DFT results

According to r2SCAN with HSE06 band edges, a H interstitial defect (Hᵢ) in ordered Mg₀.₂₅Cd₀.₇₅O (Pmmm) (at the defect's most favorable μ limit) has a formation energy with Fermi level in mid gap of 0.06 eV.

According to DFT-r2SCAN, BaAuScSe2S (Cmcm) has a field gradient Vzz (Au) of -4.14 ×10²¹ V/m² and a field gradient's asymmetry (Au) of 0.41.

According to r2SCAN + spin-orbit coupling, PtNiCoHf (Pmmm) has an orbital moments (spins along b, Co) of 0.015 μB and an orbital moments (spins along c, Hf) of -0.013 μB.

At the r2SCAN+rVV10 level, a neutral Cd vacancy defect (Vac_Cd) in CdAg₂SiSe₄ (I4̄2m) (in the cadmium-rich limit) shows a unrelaxed formation energy of 2.90 eV.

At the DFT-r2SCAN level, CaAuIn (P-6m2) shows a quadrupole coupling size (Au) of 470 MHz and a highest NQR line (Au) of 235 MHz.

At the DFT-r2SCAN level, the Mössbauer signal from 197Au nuclei in Au₂Ag₃Mg₂ (C2/m) shows a quadrupole splitting (Au) of 0.65 mm/s, a field gradient Vzz (Au) of 5.74 ×10²¹ V/m² and a field gradient's asymmetry (Au) of 0.61.

At the r2SCAN with HSE06 band edges level, interstitial Ti in Hf7TiO16 (P1) (remark: further charges may be stable) shows a transition level below conduction band (+3/+2) of 1.51 eV.

At the r2SCAN+rVV10 level, a film of trigonal SiO₂(101̄0) on rhombohedral Sr₂NBr(101̄4) shows a shortest distance across of 1.67 Å.

At the DFT-r2SCAN level, SrGa₃B₄O₁₂ (R32) shows a rms displacement at 298 K (O, c) of 0.094 Å and a rms displacement at 298 K (O, perpendicular to c) of 0.079 Å.

At the DFT-r2SCAN level, the Mössbauer signal from 197Au nuclei in Au₂NiMgO₆ (C2/c) shows a quadrupole splitting (Au) of 0.71 mm/s, a field gradient Vzz (Au) of 5.92 ×10²¹ V/m² and a field gradient's asymmetry (Au) of 0.91.

According to DFT-r2SCAN, AuMn₄SiC₂ (P6̄m2) has a field gradient Vzz (Au) of -12.9 ×10²¹ V/m², a field gradient's asymmetry (Au) of 0.00, a quadrupole coupling size (Au) of 171 MHz and a highest NQR line (Au) of 85.3 MHz.

At the HSE06 + spin-orbit coupling level, free carriers (electrons) in SnGaBa₂As (P2₁/m) shows a Seebeck coefficient at 900 K (doping 1e+19 per cm³) of 0 μV/K.

According to DFT-r2SCAN, In₄IrCa (Cmcm) has a field gradient Vzz (Ir) of -6.74 ×10²¹ V/m² and a field gradient's asymmetry (Ir) of 0.92.

At the DFT-HSE06 level, cubic InP(100) covered by tetragonal ZnSnP₂(100), coincidence cell 2 (remark: not checked against measurements) shows a valence offset (film less substrate) of 0.13 eV.

At the r2SCAN+rVV10 with HSE06 band edges level, a SnS₂/PbI₂ heterobilayer shows an electron barrier from the lower sheet into the upper of -0.576 eV.

According to DFT-r2SCAN, sodium metasilicate (Na₂SiO₃) (Cmc2₁) (remark: signs depend on the cell's orientation) has a second-harmonic coefficient (d33) of -0.16 pm/V, a second-harmonic coefficient (d31) of 0.07 pm/V and a second-harmonic coefficient (d32) of 0.04 pm/V.

At the r2SCAN with HSE06 band edges level, a N atom occupying an O lattice site (N_O) in MgBaO₂ (Cmcm) (Wyckoff 4c, x = 0, y = 0.69, z = 0.25, in the chemical potential limit that most favors the defect) shows a formation energy with Fermi level at valence band top (charge +1) of -0.07 eV.

At the DFT-r2SCAN level, Ti₂Zr₃Sc (P6̄2m) (remark: The state that began with all its spins parallel has lost its moments, and lies 25 meV per spin above this order in r2SCAN, which is far less than parallel spins do in the model. So its spins don't follow the model, and none of these values can be relied on) shows a Curie Weiss temperature of -185 K.

At the DFT-r2SCAN level, Ba2As6O11 (P1) shows a rms displacement along one axis at 298 K (Ba) of 0.114 Å, a rms displacement along one axis at 298 K (As) of 0.111 Å and a rms displacement along one axis at 298 K (O) of 0.146 Å.

At the DFT-r2SCAN level, the 197Au Mössbauer spectrum of Ag6Au (R-3m) shows a quadrupole splitting (Au) of -0.05 mm/s.

At the DFT-r2SCAN level, HgCaNa₂F₆ (R3) shows a field gradient Vzz (Hg) of 6.22 ×10²¹ V/m² and a field gradient's asymmetry (Hg) of 0.00.

At the DFT-r2SCAN level, Zr4TaC4 (I4/m) shows a resistivity times mean free path along worst axis of 19.1 ×10⁻¹⁶ Ω m².

According to r2SCAN with HSE06 band edges, a Cl atom occupying an O lattice site (Cl_O) in VNaO₂F₂ (P2₁) (position 2a, x/a = 0.22, y/b = 0.04, z/c = 0.56) (remark: further charges may be stable) has a classical barrier to nonradiative capture (hole capture at charge 0) of 1.02 eV.

According to DFT-r2SCAN, the Mössbauer signal from 197Au nuclei in Zn₃Au₂Mn (Cmmm) has a quadrupole splitting (Au) of 0.97 mm/s, a field gradient Vzz (Au) of 8.98 ×10²¹ V/m² and a field gradient's asymmetry (Au) of 0.34.

At the DFT-r2SCAN level, the Mössbauer signal from 193Ir nuclei in Al₂Ir₂Ca (P4/mbm) shows a quadrupole splitting (Ir) of 4.79 mm/s, a field gradient Vzz (Ir) of 27.0 ×10²¹ V/m² and a field gradient's asymmetry (Ir) of 0.99.

At the r2SCAN with HSE06 band edges level, a La atom occupying a Ba lattice site (La_Ba) in Zn₂SrBaO₂Se₂ (P3m1) (at the defect's most favorable μ limit) (remark: further charges may be stable) shows a formation energy with Fermi level at valence band top (charge +1) of -2.12 eV and a formation energy with Fermi level at valence band top (charge 0) of 0.99 eV.

According to DFT-r2SCAN, palladium(II) disulfate (PdS₂O₇) (P2₁/c) (T = 300 K) has a four phonon percent of heat carrying phonons scattering of 8 and a tunnelling percent of conductivity of 11.

According to DFT-r2SCAN, BaAu2ZnGa (I-4m2) has a quadrupole coupling size (Au) of 138 MHz and a highest NQR line (Au) of 69.3 MHz.

According to DFT-r2SCAN, SnMnAgSe₄ (Imma) has a shear modulus of 12.1 GPa, a Young's modulus of 34.0 GPa and a universal anisotropy index of 7.7.

At the r2SCAN+rVV10 with HSE06 band edges level, Cmc21 SrBi2Ta2O9(100) on P4/nmm BiOCl(001) (remark: this method missed its lab check) shows a conduction offset (film less substrate) of 0.78 eV.

According to DFT-r2SCAN, the Mössbauer signal from 193Ir nuclei in PtIrSr₂N (P4/mmm) has a quadrupole splitting (Ir) of -9.73 mm/s, a field gradient Vzz (Ir) of -63.1 ×10²¹ V/m² and a field gradient's asymmetry (Ir) of 0.00.

At the DFT-r2SCAN level, PtFeP (P4/nmm) (remark: The state that began with all its spins parallel has moments of quite other sizes, and lies 54 meV per spin above this order in r2SCAN, which is far less than in the model. So its spins don't follow the model, and none of these values can be relied on) shows a Curie Weiss temperature of -753 K.